First-principles data

Formula	Symmetry	Case	Theory	Remark	Result
CH3F* → CH3* + F* step on ZrSi2(021) with Si termination and axes c < a < b	-	-	harmonic transition-state theory on optB88-vdW//rev-vdW-DF2	the same calculation in rev-vdW-DF2 missed its lab check on barriers; a structure isn't fully relaxed	log10 of the forward rate constant in s⁻¹ at 200 °C 6.1; log10 of the forward rate constant in s⁻¹ at 300 °C 7.4; log10 of the forward rate constant in s⁻¹ at 400 °C 8.4; lg(k_rev/s⁻¹) at 300 °C, site-normalised, unit coverages -14.8; log10 of the fraction of gas-phase collisions with the surface that lead to reaction at 300 °C -4.8
hydroxylated α-cristobalite SiO2(101) with 4.9 single silanols per nm²	-	reaction O-AlMeCl* + OH → O-AlMe(OH)* + Cl (ligand's substitution by a radical; following O-H* + AlMe2Cl → O-AlMeCl* + CH4; the grafted Al is bonded to one O and one OH of the surface), periodic surface cell, 1.63 nm²	r2SCAN+rVV10	-	Al-O bond length of the newly formed bond in the product 1.74 angstrom
aqueous Si–Si hydrolysis of the silicon model cluster SiH2(SiH3)–SiH3	-	no further explicit solvent waters, etchant at 1 M, direct pathway, no adduct	ωB97M-V/C-PCM//B3LYP-D4	this method missed its lab check; the change with temperature is unreliable	log10 of the per-bond transition state theory rate in s⁻¹ at 80 °C in pure H2O -14.4; log10 of the per-bond transition state theory rate in s⁻¹ at 160 °C in pure H2O -10.1
zinc blende boron monophosphide	F-43m	H-on-P substitution, q = +2, H relaxed off-site, no electron–phonon scattering, defect density 1e20 cm⁻³	HSE06 (partly with r2SCAN force constants) + T-matrix and Boltzmann transport	the same calculation in r2SCAN missed its lab check on dopants that give free carriers; from a small supercell, whose images affect the defect strongly	LTC at 300 K with the defect modelled solely by its mass difference ΔM 359 W/m·K; lattice thermal conductivity κ_L at 300 K including only the force-constant perturbation of the defect 127 W/m·K
bare Ru(0001)	-	band of the up-and-down vibration of H bonded to three Ru (mixed with the in-plane vibration of H bonded to three Ru; 3 modes per cell) at the reacting site before the step SiH2* → SiH* + H* (earlier: SiH4 dissociates at its bond to H, then the fragment gives H to the face), 1.0 nm² cell	r2SCAN+rVV10	not checked against measurements; one H had left the Si atom beforehand, which the equation doesn't show	absolute IR intensity A per cell (E-field perpendicular to the surface) 0.0 km/mol
amorphous In-Ga-Zn-O (In:Ga:Zn = 2:3:1)	-	H atom (neighbours In at 1.89 Å (which has 4 O), In at 1.90 Å (4 O); nearest O at 2.74 and 2.79 Å) at an O vacancy holding one H (charge -1; as H on metal; the missing O was bonded to 3 In; nearest metals In at 1.8 Å, In at 2.3 Å, In at 2.5 Å, Zn at 2.9 Å and Ga at 3.0 Å)	r2SCAN meta-GGA	such values missed their lab check, which had only other elements; a learned potential made the glass; metals trap two of the electrons, and in HSE06 such forms are almost never as stable as charge +1	NQCC C_Q for ²H 0.052 MHz; EFG asymmetry parameter η 0.44
bulk solid CoO	Fm-3m	etch reaction CoO(s) + 2 HCl(g) + 2 NH3(g) → CoCl2(NH3)2(g) + H2O(g)	HSE06-D3(BJ)//r2SCAN+rVV10	only r2SCAN+rVV10 has a lab check's verdict; another spin state is close in energy	total reaction energy per atom removed -1.73 eV
bare θ-TaN(0001), ending in Ta	-	C atom (in C4H12NSi; bonded to 3 H and N; C-N 1.47 Å) of reacted SiMe2(NMe2)2 (split into C4H12NSi (on Ta) and C2H6N (on Ta)), surface coverage 1.12 nm⁻²	RPBE ΔSCF on r2SCAN+rVV10 geometries	not checked against measurements; the surface is metastable, as it has a lower form; other products may be lower	work-function-corrected C 1s BE shift (adsorbate-free surface Φ added) relative to C bonded to 3 H and N in gas-phase Me2Si(NMe2)2 -0.47 eV